Computed values

Within PBEsol, tetragonal Ag<sub>8</sub>Ga in I4/mmm is found to have a cell volume per atom of 16.5 A^3/atom.